With r²SCAN+rVV10, we obtain for CdNa4P2 [C2, monoclinic] an energy above the lowest-energy combination of other phases of 13 meV per atom.

With r²SCAN, we obtain for Ta3HfGe4As4 [P4mm, tetragonal] a formation energy of -0.48 eV/atom.

With r²SCAN+U, we obtain for MoGaO4 [I4_1md, tetragonal] a cell volume per atom of 10.6 Å³/atom.

Calculations on Zr7N6H2 [R-3m, rhombohedral] with r²SCAN yield a λ⟨ω²⟩ (r2SCAN) of 702 meV² and an ω_log (r2SCAN) of 31.0 meV.

With Boltzmann equation in the hybrid HSE06, we obtain for Zn8BeAs6 [Cmm2, orthorhombic] a HSE06 coherence fraction κC/(κP + κC) at 300 K of 19 %, a highest-to-lowest directional ratio of lattice thermal conductivity κl at 300 K obtained by solving the BTE with HSE06 of 1.07, a HSE06-BTE phonon thermal conductivity at 300 K, minimised over all directions of 1.85 W/mK, a HSE06 average phonon linewidth-to-frequency ratio at 300 K of 4.8 % and a HSE06-BTE ⟨κl⟩ at 300 K of 1.92 W/mK.

With r²SCAN+D4, we obtain for V2HgO6 [C2/m, monoclinic] a mass density of 6.03 g/cm3.

Calculations on W8Cr3Fe3N16 [R-3m, rhombohedral] (gap: HSE06, wavelength: 248, period: 100, width: 30, height: 150) with r²SCAN, with independent particles yield a film refractive index at 248 nm of 2.88 and an imaginary part of the film's refractive index at 248 nm of 2.01.

Calculations on Al6Zn8Cu3Yb2 [R-3m, rhombohedral] with r²SCAN yield a formation energy of -0.30 eV/atom.

Calculations on TaLi3O4 [I-43m, cubic] (temperature: 300) with Boltzmann equation in PET-MAD, on a structure that the potential relaxed and DFT didn't yield a mean phonon thermal conductivity κph at 300 K from the Peierls-Boltzmann equation with a learned interatomic potential of 4.06 W/mK, a lattice contribution to the thermal conductivity at 300 K, maximum over all directions (Boltzmann transport, machine-learnt potential) of 4.06 W/mK, a min. principal κL (300 K, BTE, MLIP) of 4.06 W/mK, a max/min LTC anisotropy at 300 K (MLIP-BTE) of 1.00, a mean phonon thermal conductivity κph at 300 K for isotopically pure material (Boltzmann transport, machine-learned force field) of 4.07 W/mK and an average phonon broadening relative to mode frequency at 300 K from the BTE with a machine-learning force field of 3.14 %.

Calculations on the (1-10) surface of CsLiGa2S2Br4 [P1] with r²SCAN yield an E_surf of 0.21 J/m².

Calculations on NbBiK2O6(210) surface [Fm-3m, cubic] with r²SCAN yield an IP of 5.19 eV.

Calculations on Sr2ScGaO5 [Ima2] (temperature: 300) with HSE yield a maximum directional lattice thermal conductivity κ_lat at T = 300 K with the HSE06 hybrid functional of 3.00 W/mK, an average isotopically pure lattice thermal conductivity at 300 K (BTE, HSE06) of 2.88 W/mK, a 4-phonon scattering normalised by total scattering for heat-transporting modes at 300 K (phonon Boltzmann equation, HSE06 hybrid DFT) of 13.9 %, a mean free path above which phonons carry half of the heat at 300 K (Boltzmann transport, HSE06) of 24.8 nm, an aa component of the lattice thermal conductivity tensor at 300 K (phonon Boltzmann equation, DFT-HSE06) of 2.76 W/mK and a lattice thermal conductivity κb at 300 K from HSE06 BTE calculations of 2.88 W/mK.

Calculations on Li5Cu3Hf2Ti2O12 [C2] with r²SCAN yield a mass density of 5.64 g/cm3, an energy above the lowest-energy combination of other phases of 43 meV per atom and a cohesion energy of 5.73 eV/atom.

Calculations on Co5TiHf4LiSb4Te2 [P3m1, trigonal] (temperature: 300) with Boltzmann equation in PET-MAD, on a structure that the potential relaxed and DFT didn't yield a coherence fraction κC/κL at 300 K (MLIP, BTE) of 6.29 %, a four-phonon scattering rate normalized to the total rate for heat-carrying phonons at 300 K (BTE with MLP force constants) of 6.3 %, a phonon mean free path at 50% cumulative lattice thermal conductivity at 300 K (BTE, machine-learning potential) of 20.7 nm, a κL along a at 300 K (MLIP, BTE) of 4.76 W/mK, a MLIP-BTE κl ∥ b at 300 K of 4.76 W/mK and a c-axis κ_lat at 300 K from Boltzmann transport with a machine-learned force field of 0.63 W/mK.

With G0W0 from r²SCAN, we obtain for Ta2Ti2Sr3KO12 [R-3m, rhombohedral] a G0W0/r2SCAN relative band narrowing at EF of 7 %, a G0W0 occupied bandwidth (r2SCAN starting point) of 0.35 eV and a quasiparticle renormalization factor Z at EF from G₀W₀ on top of r²SCAN of 0.56.

Calculations on Ti3CN [R3m] with GGA-PBEsol (remark: the magnetic order is undecided) yield a magnetic moment of 0.08 μ_B/atom.

Calculations on SnBi3O7 [C222_1, orthorhombic] with HSE yield a computed band-gap energy of 0.67 eV.

Calculations on MgSe [Cmcm, orthorhombic] with r²SCAN+rVV10 yield a formation energy of -1.41 eV/atom. When MgSe (phase not stated) is measured, the formation enthalpy is -272.9 kJ/mol.

With r²SCAN, we obtain for K3LiGeO4 [Pbca] a formation energy of -1.87 eV/atom.

With r²SCAN, we obtain for MgCaNaSbTe [P3m1, trigonal] a cell volume per atom of 29.8 Å³/atom.

Calculations on Be5Ti4Si3 [P2/m, monoclinic] with r²SCAN yield an energy above the lowest-energy combination of other phases of 40 meV per atom and a density of states at the Fermi level of 0.41 per eV per atom.

Calculations on Zn3HgO4 [Pmn2_1, orthorhombic] with HSE yield a computed band-gap energy of 1.23 eV.

Calculations on Al3Sc2La3O12 [Ia-3d, cubic] (temperature: 300) with Boltzmann equation in r²SCAN yield a lattice thermal conductivity (κxx + κyy + κzz)/3 at 300 K in r2SCAN of 7.2 W/mK, a minimum over directions of the lattice thermal conductivity κl at 300 K from r2SCAN Boltzmann transport of 7.19 W/mK, a lattice thermal conductivity anisotropy ratio κ_max/κ_min at 300 K (BTE, r2SCAN) of 1.00, a r2SCAN BTE mode-averaged phonon linewidth normalized by frequency at 300 K of 1.27 % and an off-diagonal share of the lattice thermal conductivity at 300 K from r2SCAN Boltzmann transport of 12.02 %.

With AMSET without the carriers' screening of phonons (r²SCAN's bands fitted to HSE06's, with spin-orbit coupling), we obtain for Sn3As3P [I2_13, cubic] (temperature: 900, bands: hse06, carriers: holes, doping: 19) an intrinsic hole–polar-phonon scattering rate at 900 K of 40.4 per ps and a Seebeck coefficient calculated with AMSET at 900 K and a hole concentration of 10¹⁹ cm⁻³ of 528 μV/K.